Simulation summary

Within HISS, N replacing O, plus added H, near the interface of an amorphous SiO2 layer on amorphous InGaZnO4 (distance from interface 1 into the amorphous InGaZnO4: 6.5 Å) (remark: one site in one model; a metastable level in HSE06; the glass itself may hold the carrier; the passivant doesn't stay bonded at the defect; includes a wider rearrangement of the stack; an unsure charge correction; the same calculation in HSE06 missed its lab check) is found to have a (+4/+3) charge transition level above the VBM of amorphous InGaZnO4 of 2.94 eV and a (+3/+2) charge transition level above the VBM of amorphous InGaZnO4 of 2.93 eV.